Simulation summary

We ran PBEsol+D3 on Mg3Cd3SSe5 (Cm) (remark: doubtful: it includes the strain energy of another functional's geometry) and found that its alloy formation enthalpy from the P31m parent compounds Cd6SSe5 and Mg6SSe5 is 8.070 meV/atom.